First-principles data

DD-PBE0 on HSE06 geometries predicts that Si on Zr's site next to a vacancy of O in monoclinic ZrO2 (P21/c) (charge -1, spin 1/2, on the O site with 3 Zr at a mean 2.09 Å, about C1 symmetry, nucleus: Zr with 6 O at 2.03 to 2.20 Å, 3.45 Å from the atom with the most spin) (remark: the isotropic part lacks core polarization) has a ⁹¹Zr anisotropic hyperfine coupling constant b (A∥ = a + 2b) of -2.22 MHz.
PBEsol on HSE06 geometries predicts that the La_Hf-Y_Hf associate in ordered Hf0.5Zr0.5O2 (No. 7) (polar orthorhombic phase, Hf and Zr in alternate (001) planes, charge -1, spin 1/2, about C1 symmetry, nucleus: Zr with 7 O at 2.03 to 2.28 Å, 2.07 Å from the atom with the most spin) (remark: this charge is never the stable one; the isotropic part lacks core polarization) has a ⁹¹Zr anisotropic hyperfine coupling constant b (A∥ = a + 2b) of 0.51 MHz.
HSE06 gives the Al_Si-Y_Zr associate in zirconium orthosilicate (No. 141) (charge -1, spin 1/2, about Cs symmetry, nucleus: Zr with 8 O at 2.11 to 2.28 Å, 2.28 Å from the atom with the most spin) (remark: the isotropic part lacks core polarization) a ⁹¹Zr anisotropic hyperfine coupling constant b (A∥ = a + 2b) of 0.40 MHz.